With RPBE//rev-vdW-DF2, we obtain for the reaction HfCpCl2* → HfCl2* + (Cp)* on Si-terminated HfSi(210) (axes b < c < a) (remark: this method puts whole depositions too far uphill) a reaction energy (each species adsorbed separately) of 0.93 eV.
With r²SCAN+rVV10, we obtain for the band of the antisymmetric N-C stretch of CH3 bonded to N (mixed with the rock of CH3 bonded to N; the higher in wavenumber of 2 such; one mode per cell) at the reacting site after the step O-HfCl3* + Me2NNH2 → O-HfCl2(NHNMe2)* + HCl (earlier: HfCl4 binds at O-H and loses Cl as HCl) on α-cristobalite SiO$_2$(101) surface with 4.9 single silanol groups per nm² (cell area 1.6 nm²) (remark: not checked against measurements; the product may have lower forms) an infrared intensity (per cell, field normal to the surface) of 0.9 km/mol.
With RPBE//rev-vdW-DF2, we obtain for dissociation of adsorbed CH$_2$CHCH$_2$ into adsorbed CH$_2$CHCH and adsorbed H on Ni-terminated δ-Ni$_2$Si(100), axes ordered b < a < c, at a SiCl precoverage of 5.7 nm⁻² (surface cell area 1.05 nm²) (remark: not checked against measurements; the layer rearranges into a higher form than its reference, and a lower one may exist) a reaction energy (each species adsorbed separately) of 0.63 eV.
With r²SCAN on HSE06 geometries, we obtain for substitutional Bi neighboring substitutional Au in c-elemental silicon (charge -1, spin 1/2, about C1 symmetry, nucleus: Si with 4 Si at 2.32 to 2.36 Å, 6.08 Å from the atom with the most spin) (remark: the isotropic part lacks core polarization) an isotropic ²⁹Si hyperfine coupling a of -24.0 MHz and an axial ²⁹Si hyperfine coupling b (A∥ = a + 2b) of -2.98 MHz.
Calculations on Be-alloyed rock-salt MgO containing 8 Be in place of Mg per 16 formula units (lowest-energy configuration found, relaxed to zero stress, space group I41/a) with DD-PBE0 on r²SCAN+rVV10 geometries (remark: not checked against measurements; the rock-salt cell is probably only metastable; the rock-salt cell is far from its ideal form) yield a theoretical band gap of 8.24 eV.
Calculations on Be on Si's site next to Ti on Si's site in 4H-SiC (P63mc) (on the hexagonal site of Si and the quasi-cubic site of Si, net spin 2 μB at charge 0 and 1 μB at charge -1) with DD-r²SCAN (remark: the spin is unsure; the carrier changes its orbital on the way; from an extrapolated curve; such barriers missed their lab check, and real ones can be far lower) yield a classical capture barrier from the configuration-coordinate curves (electron capture at charge 0) of 2.04 eV and a classical capture barrier from the configuration-coordinate curves (hole capture at charge -1) of 0.05 eV.
Calculations on an O-site vacancy neighboring a Ga dopant on a Sn site in cassiterite (stannic oxide) (charge +2, spin 1/2, about Cs symmetry, nucleus: Sn with 6 O at 2.04 to 2.08 Å, 4.7 Å from the atom with the most spin) with DD-PBE0 on HSE06 geometries (remark: the isotropic part lacks core polarization) yield an isotropic ¹¹⁹Sn hyperfine coupling a of 10.8 MHz and an axial ¹¹⁹Sn hyperfine coupling b (A∥ = a + 2b) of 0.32 MHz.
Calculations on the O self-interstitial in bixbyite yttrium(III) oxide (charge +1, C1 symmetry, local vibrational mode: the only one, mainly a stretch of O-O) with r2SCAN (remark: its lab check passed, but had no case like this) yield an isotope shift of the harmonic wavenumber (¹⁸O in place of ¹⁶O at the defect's O) of -29.6 cm-1 and an isotope shift of the harmonic wavenumber (¹⁸O in place of ¹⁶O at an O 1.35 Å from the defect's O) of -29.1 cm-1.
With rev-vdW-DF2, we obtain for Al(CH3)3 adsorbed on Al-terminated γ-TiAl(110) precovered with 17.5 Al per nm² (surface cell area 1.37 nm²) (remark: this method missed its lab check on clean surfaces; an adsorbed state may be short-lived) an adsorption energy (negative if bound) of -0.85 eV and a change in adsorption energy from the clean surface (positive if weaker) of 0.13 eV.
With r²SCAN+rVV10, we obtain for perovskite-phase BaTiO$_3$ with 1 zinc and 2 niobium co-substituted for titanium in every 8 formula units (lowest-energy config. found, stress = 0, SG Cm) (remark: not checked against measurements) an effective coordination number of Zn of 6, a largest displacement of Zn from its ideal site of 0.04 Å, a mean bond length of Nb of 1.985 Å, a shortest bond of Nb of 1.926 Å, an effective coordination number of Nb of 5.7 and a largest displacement of Nb from its ideal site of 0.10 Å.
With harmonic transition-state theory on rev-vdW-DF2, we obtain for the reaction Ru(CO)4* → Ru(CO)3* + CO* on Ru/Si-terminated CsCl-type RuSi(110) precovered with 16.5 Ru per nm² (surface cell area 0.97 nm²) (remark: this method missed its lab check on clean surfaces' barriers; the program warned about an electronic state; may be too fast, as any rise to the separated fragments isn't counted) a log10 of the reaction probability per collision from the gas (300 °C) of 0.0.
Calculations on a N dopant on an O site in hafnium dioxide (HfO$_2$) (Pca2$_1$) (oxygen site having 3 hafnium neighbours, mean distance 2.10 Å, excess of spin-up over spin-down worth 1 μB at charge +2 and 0 μB at charge +1, charge +2 relaxed to a metastable form) with HSE06 yield a mass-weighted displacement ΔQ between the charge states (+2/+1) of 3.21 amu^½ Å and a largest displacement of an atom between the charge states (+2/+1) of 0.24 Å.
With PBE0-D3(BJ)//ωB97X-D3(BJ), we obtain for the reactant complex of the gas-phase insertion MoF5 + SiF2 → Mo(SiF3)F4 (doublet) (remark: not checked against measurements) an enthalpy at 298 K relative to the separated reactants of -57.0 kJ/mol.
With TASK, we obtain for a Si vacancy near the interface of Al2O3 on Si(001) (4.6 Å into the Si from interface 2, the lower (001) face of Si against Al2O3, at a site bonded to 4 Si) (remark: one site in one model; a nearby site is lower; a lower state of another sort isn't counted; not converged with the cell's size; the same calculation in HSE06 missed its lab check) an effective correlation energy U (charge -1) of -0.35 eV.
Calculations on an O vacancy with added F (charge +1; 4.0 Å into the amorphous InGaZnO4 from the interface; nearest its centre are F at 0.0 Å, Ga at 1.8 Å and Zn at 2.4 Å) in a stack of SiO$_2$ on InGaZnO$_4$ (both amorphous, model 2) with PBEsol on HSE06 geometries (remark: atoms' shifts narrowly missed their lab check; one small model of the interface; includes a wider rearrangement of the stack; atoms move off their sites) yield an initial-state O 1s binding-energy shift caused by the defect (one atom 2.7 Å from the defect's centre, the higher in value of 2 sorts there) of 0.41 eV, an initial-state O 1s binding-energy shift caused by the defect (one atom 2.8 Å from the defect's centre) of 0.17 eV, an initial-state O 1s binding-energy shift caused by the defect (one atom 2.9 Å from the defect's centre) of 0.19 eV, an initial-state Zn 2p binding-energy shift caused by the defect (one atom 3.1 Å from the defect's centre) of 0.28 eV, an initial-state O 1s binding-energy shift caused by the defect (one atom 3.1 Å from the defect's centre, the lower in value of 2 sorts there) of -0.16 eV and an initial-state O 1s binding-energy shift caused by the defect (one atom 3.1 Å from the defect's centre, the higher in value of 2 sorts there) of 0.24 eV.
Calculations on a Fe dopant on an Al site in sapphire (aluminium oxide) (q = +1, 2 unpaired spins) with HSE06 yield a distance from Fe to O (the nearest O) of 1.85 Å, a stretching force constant between Fe and O (the nearest O) of 8.2 eV/Å², a distance from Fe to O (the 2nd nearest O) of 1.86 Å, a stretching force constant between Fe and O (the 2nd nearest O) of 6.0 eV/Å², a distance from Fe to O (the 3rd nearest O) of 1.88 Å and a stretching force constant between Fe and O (the 3rd nearest O) of 8.6 eV/Å².